Calculated properties

orthorhombic Pd₅Au₂Ag [Pbam, no. 55]; HSE06; density of electronic states g(E) within roughly 0.4 eV on either side of the Fermi level: 0.575 states/eV per atom